Simulation summary

Calculations on the (100) surface plane of Bi1 Ni1 Se1 (P2$_1$3, #198) (BiSe termination above Ni) with DFT (r2SCAN) yield a half the trace of the surface stress tensor (tensile positive) of 1.3 N/m.
With hybrid DFT (HSE06), we obtain for interstitial H in cuprite (copper(I) oxide) (remark: shallow levels aren't counted) a most positive stable net charge of 1 e.